DFT results

TiPdSi (P-62m, no. 189) by PET-MAD-S 1.6 (machine-learned potential) => bulk modulus K 170 GPa